Q: What does vdW-DF3-opt1 give for InGaSb2Se2Te4 (Pm) (remark: doubtful: it includes the strain energy of another functional's geometry)?
A: The E<sub>f</sub> is -0.19 eV atom⁻¹.